Computed values

Crystal  Symmetry  System  Method  Remark  Formation energy [eV]
BaAg6In6  C2/m  neutral Ba-on-In antisite (site 1 of 3), 26-atom cell, from the pure elements  HSE06  doubtful: it includes the strain energy of another functional's geometry  0.89
WSn3S5Se3  Cm  neutral tungsten self-interstitial (W_{i}), 24 atoms per supercell, pure elements as reference  rev-vdW-DF2  doubtful: it includes the strain energy of another functional's geometry  -0.63
Hf2Ni9Sn  P4/mmm  neutral nickel vacancy (V_{Ni}) (site 3 of 4), 48 atoms per supercell, pure elements as reference  PBEsol  -  1.93
Ga3BN2As2  Cm  neutral As interstitial, 32-atom cell, from the pure elements  PBEsol  -  2.83
TiBr2I  Ama2  neutral Ti-on-I antisite, 32-atom simulation cell, with respect to the elemental phases  rVV10  -  2.91
AuAg2In  P-3m1  neutral gold vacancy (V_{Au}), 36 atoms per supercell, pure elements as reference  PET-OMAD-S (machine-learned potential)  -  1.00
Zr3NbC4  Cmmm  neutral interstitial hydrogen atom (H_{i}), 32 atoms per supercell, pure elements as reference  PBEsol  -  0.93
Ga2AlPAs2  C2  neutral gallium self-interstitial (Ga_{i}), 48 atoms per supercell, pure elements as reference  MACE-MPA-0 (machine-learned potential)  -  2.01
Y8P3S4  C2/m  neutral phosphorus vacancy (V_{P}) (site 1 of 2), 30 atoms per supercell, pure elements as reference  r²SCAN  -  4.24
Ag5Al7  Pm  neutral Ag vacancy (site 2 of 5), 24-atom cell, Al-rich  PBEsol+D3(BJ)  doubtful: it includes the strain energy of another functional's geometry  1.09
Pt3SSe3Te2  Cm  neutral Te-on-Se antisite (site 1 of 3), 27-atom cell, from the pure elements  PET-MAD-S 1.6 (machine-learned potential)  doubtful: it includes the strain energy of another functional's geometry  0.35
Rb4Fe2S5  P-1  neutral Rb vacancy (next to 6 S), 44-atom cell, from the pure elements  r²SCAN  not the ground state; doubtful: the cell isn't fully relaxed  2.91